First-principles data

An In atom (bonded to 6 O; 2.57 Å from the defect) at interstitial H (charge -1; as a hydroxyl; nearest metals In at 2.6 Å, In at 2.6 Å, Ga at 2.7 Å, Ga at 2.8 Å and In at 2.8 Å) in low-density a-InGaZnO4 model with ρ = 5.24 g·cm⁻³ was studied in DFT (r2SCAN) (remark: not checked against measurements; a learned potential made the glass; metals trap two of the electrons, and in HSE06 such forms are almost never as stable as charge +1; without the cell's charged background, about 0.2 eV higher per unit of positive charge; with the core hole its sign may differ), where its initial-state In 1s binding-energy shift (relative to its element's mean in the defect-free film) equals 0.08 eV and its initial-state In 1s binding-energy shift (relative to the same atom without the defect) equals -0.01 eV.